DFT results

Formula  Space group  System  Theory  Surface energy [J/m2]
orthorhombic Ni2Ta2GeSi  Pmc21, #26  (010) surface plane, film thickness 14.1 Å  DFT (PBEsol)  2.68
monoclinic ordered MoP1.5As0.5  Cm, #8  (010) surface plane, film thickness 4.7 Å  PET-OMAD-S (machine-learned potential)  2.25